Calculated properties

Si(100)-(2×1), with one H on each dimer atom, TiBr4 adsorbed, 1.18 nm² cell, gas at 10 Pa / transition-state theory on r2SCAN+rVV10 (remark: not checked against measurements) / log10 of the equilibrium fractional coverage by the intact molecule, ignoring reactions (250 °C): -9.9
cubic Ge in No. 227, vacant Ge site at the 1/2⟨110⟩{001} Lomer edge dislocation, Burgers vector 1/2⟨110⟩, line along ⟨110⟩, glide plane (001), core structure: 5/7 ring, one defect per 16.1 Å of line / HSE06 on r2SCAN geometries (remark: not checked against measurements; an electronic state is unsure; the crystal between the cell's cores is strongly sheared) / most stable charge state (at the core, Fermi level 12% of the way up the gap): 0.00 e / most stable charge state (in the bulk, Fermi level 12% of the way up the gap): 0.00 e / transition level above the bulk valence band (0/-1, in the bulk): 0.23 eV / transition level above the bulk valence band (-1/-2, in the bulk): 0.34 eV / transition level above the bulk valence band (-2/-3, in the bulk): 0.56 eV
surface reaction CH3I_ads → CH3_ads + I_ads on single-crystal Ru(0001) / harmonic transition-state theory on optB88-vdW//rev-vdW-DF2 (remark: the same calculation in rev-vdW-DF2 missed its lab check on barriers) / log10 of the forward rate constant in s⁻¹ (200 °C): 8.8 / log10 of the forward rate constant in s⁻¹ (300 °C): 9.4 / log10 of the forward rate constant in s⁻¹ (400 °C): 9.8 / log10 of the backward rate constant in s⁻¹ (300 °C, per site at unit coverages): -6.1 / log10 of the reaction probability per collision from the gas (300 °C): 0.0
Si(OSiH3)2(CH3)–OSiH3 + HF·H3O⁺ (aqueous Si–O cleavage, low-k OSG cluster model), 3 extra explicit H2O, [preassociated etchant] = 1 M, direct route, no adduct / r2SCAN-D4/SMD//B3LYP-D4 (remark: this method missed its lab check) / Gibbs energy barrier at 25 °C (largest rise from the reactants or any minimum reached first): 82.5 kJ/mol / log10 of the Eyring rate per bond in s⁻¹ (25 °C, 1 mol/L of preassociated etchant): -1.7